Computed values

BiPSb2Y4 in P4/mmm, #123
functional: LDA (VWN)
remark: doubtful: it includes the strain energy of another functional's geometry
enthalpy of mixing ΔH_mix from the Pm-3m end members Y4Sb3Bi and Y4P3Bi: 44.93 meV per atom